First-principles data

## bare Si(100) slab with p(2×2) dimer buckling, O atom (in C5MoO5; bonded to C, and to Si of the surface) of reacted Mo(CO)6 (split into C5MoO5 (on Si) and CO (on Si)), surface coverage 0.85 nm⁻²
PBEsol ΔSCF on r2SCAN+rVV10 geometries results
remark: not checked against measurements; other products may be lower
core-level O 1s binding-energy shift (relative to O bonded to C in gaseous hexacarbonylmolybdenum): -1.20 eV

## amorphous oxide with a metal composition of In:Ga:Zn = 4:2:3, O atom (of a hydroxyl; neighbours In at 2.11 Å (which has 6 O), Zn at 2.17 Å (5 O), In at 2.27 Å (6 O); H at 1.003 Å; 1.0 Å from the defect) at interstitial H (charge -1; as a hydroxyl; nearest metals In at 2.6 Å, In at 2.8 Å, Zn at 2.8 Å, In at 2.9 Å and Zn at 3.0 Å)
LAK ΔSCF on r2SCAN geometries results
remark: a learned potential made the glass; it may ionize in a larger cell; metals trap two of the electrons, and in HSE06 such forms are almost never as stable as charge +1; without the cell's charged background, about 0.2 eV higher per unit of positive charge
core-electron binding energy shift ΔCEBE of O 1s from the O mean in the defect-free film: 0.63 eV

## α-cristobalite SiO2 (101) with a trimethylsiloxy grafting density of 2.4 nm⁻² and a surface OH density of 2.4 nm⁻², O atom (in C3H6O; bonded to C, and to Si of the surface) of reacted acetone (turned into C4H9O (with CH3 from the slab, on Si)), surface coverage 0.61 nm⁻²
r2SCAN ΔSCF on r2SCAN+rVV10 geometries results
remark: not checked against measurements; one of several forms of this termination; other products may be lower
core-level O 1s binding-energy shift (relative to O bonded to C in gaseous acetone): -1.51 eV
initial-state part of the O 1s shift (relative to O bonded to C in gaseous acetone): -0.34 eV
final-state (screening) part of the O 1s shift (relative to O bonded to C in gaseous acetone): -1.17 eV

## amorphous form of InGaZnO4, O atom (neighbours Ga at 1.92 Å (which has 4 O), Zn at 1.97 Å (4 O), In at 2.13 Å (5 O), Zn at 2.25 Å (5 O); 2.48 Å from the defect) at an O vacancy (charge 0; the missing O was bonded to 3 In and 1 Ga; nearest metals Ga at 1.8 Å, In at 2.0 Å, In at 2.3 Å, In at 2.6 Å and Ga at 3.6 Å)
HSE06 ΔSCF on r2SCAN geometries results
remark: not checked against measurements; a learned potential made the glass; it may ionize in a larger cell
core-electron binding energy shift ΔCEBE of O 1s from the O mean in the defect-free film: 0.20 eV

## amorphous oxide with a metal composition of In:Ga:Zn = 1:3:6, O atom (neighbours Ga at 1.84 Å (which has 4 O), Zn at 2.04 Å (4 O), Zn at 2.06 Å (4 O), In at 2.20 Å (6 O); 3.68 Å from the defect) at an O vacancy (charge +2; the missing O was bonded to 2 In, 1 Ga and 1 Zn; nearest metals In at 2.0 Å, Zn at 2.2 Å, Ga at 2.3 Å, In at 2.7 Å and Zn at 3.3 Å)
r2SCAN ΔSCF results
remark: not checked against measurements; a learned potential made the glass; includes a lasting rearrangement of the glass; without the cell's charged background, about 0.2 eV higher per unit of positive charge
core-electron binding energy shift ΔCEBE of O 1s from the O mean in the defect-free film: 0.28 eV

## bare β-Ga2O3(010), O atom (in C5H7O2; bonded to C, and to Ga of the surface; one of 2 alike) of reacted acetylacetone (enol) (split into C5H7O2 (on Ga) and H (on O)), coverage 0.73 per nm²
r2SCAN ΔSCF on r2SCAN+rVV10 geometries results
remark: not checked against measurements; the surface is metastable, as it has a lower form; other products may be lower
shift in oxygen 1s binding energy from that of oxygen bonded to carbon in acetylacetone vapor: 1.08 eV
initial-state part of the O 1s shift (relative to O bonded to C in gaseous Hacac): 2.32 eV
final-state (screening) part of the O 1s shift (relative to O bonded to C in gaseous Hacac): -1.24 eV

## clean (001)-oriented C54 TiSi2 surface, O atom (bonded to H and C, and to Ti of the surface) of intact adsorbed CF3COOH, surface coverage 0.64 nm⁻²
RPBE ΔSCF on r2SCAN+rVV10 geometries results
remark: not checked against measurements; the thin slab distorts; the surface is metastable, as it has a lower form
O 1s core-electron binding energy shift (ΔCEBE) from the O with bonded neighbours H and C in CF3COOH vapour, once the pre-adsorption work function is added to the surface value: -3.40 eV

## HfO2(-111) (monoclinic, hydroxylated, 2.3 terminal OH nm⁻² + 2.3 bridging OH nm⁻²), O atom (bonded to C, and to Hf of the surface) of intact adsorbed butanal, surface coverage 0.76 nm⁻²
HSE06 ΔSCF on r2SCAN+rVV10 geometries results
remark: not checked against measurements; a bond of the surface opens
core-level O 1s binding-energy shift (relative to O bonded to C in gaseous butanal): -2.60 eV

## amorphous HfO2 on amorphous Al2O3, O atom (bonded to 4 Hf at 2.11 to 2.59 Å; 4.5 Å from the defect's centre; 3.4 Å into the amorphous HfO2 from the interface) at an O vacancy (charge +1; spin moment 1 μB; 4.1 Å into the amorphous HfO2 from the interface) in a stack
PBEsol ΔSCF on HSE06 geometries results
remark: atoms' shifts narrowly missed their lab check; one small model of the interface; the mean of any spin-split line; includes a wider rearrangement of the stack
O 1s core-level shift with respect to the mean binding energy in the interior of a-HfO2 without the defect: -0.10 eV

## SiO2/Si(110) (model 2), O atom (bonded to 3 Si at 1.77 to 1.91 Å; 1.8 Å from the defect's centre; 3.1 Å into the amorphous SiO2 from the interface) at a Si dangling bond (backed by three O) (charge +1; 3.2 Å into the amorphous SiO2 from the interface) in a stack
r2SCAN ΔSCF on HSE06 geometries results
remark: atoms' shifts narrowly missed their lab check; one small model of the interface
O 1s core-level shift with respect to the mean binding energy in the interior of a-SiO2 without the defect: 2.16 eV

## m-HfO2(001)/a-SiO2 heterostructure, O atom (bonded to 1 Si at 1.61 Å and 2 Hf at 2.25 to 2.31 Å; 4.6 Å from the defect's centre; 0.2 Å into the monoclinic HfO2 from the interface) at an O vacancy with 2 La in place of 2 Hf beside it (charge -1; spin moment 1 μB; 0.9 Å into the monoclinic HfO2 from the interface) in a stack
r2SCAN ΔSCF on HSE06 geometries results
remark: atoms' shifts narrowly missed their lab check; one small model of the interface; the mean of any spin-split line; includes a wider rearrangement of the stack
O 1s BE shift vs. the same atom without the defect: -0.17 eV

## α-Al2O3 (R-3c), P on Al's site, charge 0, atom: O with 1 P at 1.73 Å and 3 Al at 1.88 to 2.18 Å, 1.7 Å from the defect
r2SCAN ΔSCF results
remark: such values missed their lab check
change in oxygen 1s binding energy from its perfect-crystal value: 0.64 eV
O 1s BE shift due to initial-state effects, relative to the perfect lattice: 1.21 eV
ΔEB(O 1s) due to final-state effects (vs. the pristine host): -0.57 eV

## (100)-oriented orthorhombic Hf0.5Zr0.5O2 on amorphous SiO2, O atom (bonded to 1 Si at 1.60 Å and 1 Zr at 2.06 Å with an angle of 103°; 2.6 Å from the defect's centre; 0.9 Å into the amorphous SiO2 from the interface) at interstitial H (charge -1; 1.1 Å into the orthorhombic Hf0.5Zr0.5O2 from the interface) in a stack
PBEsol ΔSCF on HSE06 geometries results
remark: atoms' shifts narrowly missed their lab check; one small model of the interface; the alloy is an ordered stand-in; includes this model's interface dipole
core-level O 1s binding-energy shift (relative to the mean line inside the orthorhombic Hf0.5Zr0.5O2 without the defect): -0.59 eV
initial-state part of the O 1s shift (relative to the mean line inside the orthorhombic Hf0.5Zr0.5O2 without the defect): -1.21 eV
final-state contribution to the O 1s core-level shift relative to the average line inside defect-free orthorhombic Hf0.5Zr0.5O2: 0.62 eV

## clean monoclinic ZrO2(-111) slab, O atom (bonded to C, and to Zr of the surface; O-C 1.17 Å, O-surface Zr 2.44 Å; one of 2 alike) of intact adsorbed Mo(CO)6, surface coverage 0.75 nm⁻²
r2SCAN ΔSCF on r2SCAN+rVV10 geometries results
remark: not checked against measurements
core-level O 1s binding-energy shift (relative to O bonded to C in gaseous hexacarbonylmolybdenum): -1.82 eV
initial-state part of the O 1s shift (relative to O bonded to C in gaseous hexacarbonylmolybdenum): -0.59 eV
final-state (screening) part of the O 1s shift (relative to O bonded to C in gaseous hexacarbonylmolybdenum): -1.23 eV

## a-ZrO2 on a-Al2O3, O atom (bonded to 1 H at 0.98 Å and 2 Al at 1.77 to 1.92 Å; bonded to the added H; 2.6 Å into the amorphous Al2O3 from the interface) at interstitial H (charge +1; 1.6 Å into the amorphous Al2O3 from the interface) in a stack
r2SCAN ΔSCF on HSE06 geometries results
remark: atoms' shifts narrowly missed their lab check; one small model of the interface
O 1s BE shift vs. the same atom without the defect: 2.36 eV

## amorphous In-Ga-Zn oxide (In:Ga:Zn = 5:1:3), O atom (of a hydroxyl; neighbours In at 2.17 Å (which has 6 O), In at 2.24 Å (6 O), In at 2.34 Å (6 O); H at 0.973 Å; 0.97 Å from the defect) at an O vacancy holding two H (charge +2; as one H on metal and a hydroxyl; the missing O was bonded to 3 In and 1 Zn; nearest metals In at 2.0 Å, In at 2.5 Å, In at 2.6 Å, Zn at 2.6 Å and In at 3.6 Å)
r2SCAN ΔSCF results
remark: a learned potential made the glass; without the cell's charged background, about 0.2 eV higher per unit of positive charge
core-electron binding energy shift ΔCEBE of O 1s from the O mean in the defect-free film: 1.66 eV